[DFT-PBEsol] As1 Mn1 Sr1 [P4/nmm], pressure: 4.5 GPa: density of electronic states g(E) within roughly 0.2 eV on either side of the Fermi level = 0.449 states/eV per atom, near-E_F spin polarization = -33.56 %, Voigt–Reuss–Hill shear modulus = 30.14 GPa, Young's modulus (Voigt–Reuss–Hill average) = 74.21 GPa, C11 = 135.7 GPa, C12 = 74.60 GPa
[WC] bct Sn [I4/mmm]: density of electronic states g(E) within roughly 0.2 eV on either side of the Fermi level = 0.518 states/eV per atom, ⟨v_F⟩ = 15.41 10⁵ m/s
[BEEF-vdW] Mo3Co2NiSi3 [P3m1]: density of electronic states g(E) within roughly 0.2 eV on either side of the Fermi level = 0.652 states/eV per atom
[vdW-DF] Ti5Ir [P4/mmm]: density of electronic states g(E) within roughly 0.2 eV on either side of the Fermi level = 1.259 states/eV per atom